First-principles data

| formula | system | functional | remark | result |
|---|---|---|---|---|
| aluminum and niobium co-doped HfO2, antipolar orthorhombic phase (Pbca), at 6.25% and 6.25% of cation sites, respectively | zero external stress, random alloy modelled by one Hf28Al2Nb2O64 SQS | r2SCAN+rVV10 | - | average effective coordination number of O 3.4; average length of bonds to O 2.111 Å |
| amorphous SiO2 with 4.1 OH per nm² | etch step (*O)Si(OH)3 + H3PO4(g) → *OH + Si(OH)3(OPO(OH)2)(g) (H3PO4 breaking the last Si-O back bond; once the site has reacted with 2 H2O), at the Si that starts bonded to O at 1.61, O at 1.61, O at 1.63 and O at 1.65 Å, whose 1.63 Å bond breaks, 1.45 nm² cell | HSE06-D3(BJ)//r2SCAN+rVV10 | r2SCAN+rVV10 missed its lab check on barriers; a higher saddle may lie on the way; one patch of a glass that a learned potential made; one site of one small amorphous model; the surface is metastable, as it has a lower form | activation barrier relative to the adsorbed reactants 1.98 eV; E_TS (relative to separated reactants) 0.38 eV; reverse activation energy relative to the adsorbed products 1.17 eV; overall reaction barrier, taken as the greatest climb from any state to a later one on the energy profile including desorption 2.07 eV |